Q: What does EAM (force field) give for CoAg$_2$Al in P3m1 (under 10 GPa)?
A: The volume is 14 Å³ per atom.